Simulation summary

Q: What does rev-vdW-DF2 give for the reaction MoHCp2Cl* → MoCp2Cl* + H* on Mo(110)?
A: The d_TS(Mo-H), breaking bond is 2.36 angstrom, the modulus of the imaginary harmonic frequency of the transition structure on a rigid slab is 407 1/cm, the transition-state net Bader charge of the adsorbate is -2.63 e and the ΔZPE‡ (forward) is -0.07 eV.